Computed values

1. Yb2AmNbO6 (ytterbium americium niobium oxide) [Pc]: r2SCAN meta-GGA resistivity–mean free path product along the worst axis 415 ×10⁻¹⁶ Ω m², spin polarization of the current 100 %
2. C12H21BrO3 [P-1]: r2SCAN+rVV10 electron effective mass along a direction 17° from [1−10] 1.5 m0, electron effective mass along a direction 8° from [110] 9.5 m0
3. intermetallic Ti3MnRh2Al3 [P-62m]: r2SCAN meta-GGA occupation n_3p per Al atom 2.4, Al 3p-band center vs. E_F (occupied states) -3.32 eV
4. La3CBr5 [C2/c]: r2SCAN+rVV10 E_form -1.91 eV per atom
5. Pd4Sr2GeP3 [P-4m2]: r2SCAN meta-GGA resistivity–mean free path product along the worst axis 21.0 ×10⁻¹⁶ Ω m²
6. SrCaZn2Ge2 (strontium calcium zinc germanide) [P-3m1]: r2SCAN meta-GGA CIE L* 80, CIELAB a* -3, b* coordinate in CIELAB colour space 9, chroma in the CIE L*a*b* colour space 10
7. CsCaNpBr6 (cesium calcium neptunium bromide) [P-31c]: r2SCAN+rVV10 formation energy relative to the convex hull 58 meV atom⁻¹, E_coh 3.93 eV per atom, calculated density 4.01 g/cm^3, formation energy per atom including spin-orbit coupling -2.033 eV per atom
8. intermetallic Sr4Mg3 [I4/mmm]: r2SCAN meta-GGA real part of the relative permittivity at 633 nm -9.4, imaginary part of the dielectric function at 633 nm 8.1
9. CaAg2Ge (calcium silver germanide) [Cm]: r2SCAN meta-GGA plasma energy ħω_p 3.17 eV, Fermi velocity v_F (rms) 4.88 ×10⁵ m/s, ρ_0 × λ 25.7 ×10⁻¹⁶ Ω m², minimum plasma frequency 2.51 eV, largest principal value of ω_p 4.06 eV, ρ_0λ along the best axis 16.3 ×10⁻¹⁶ Ω m²
10. Cs3NpSn2Te6 (cesium neptunium tin telluride) [C2/m]: r2SCAN+rVV10 E_form -0.91 eV per atom
11. intermetallic CaNiCuZn [R3m]: r2SCAN meta-GGA elastic constant C11 155 GPa, elastic constant C12 65.7 GPa, elastic constant C13 23.6 GPa, elastic constant C33 90.2 GPa, elastic constant C44 15.1 GPa, elastic constant C14 3.5 GPa
12. Sr2Pd6Ge (strontium palladium germanide) [P-3m1]: r2SCAN meta-GGA R(450 nm) 47 %, R(550 nm) 52 %, R(633 nm) 54 %, R(650 nm) 53 %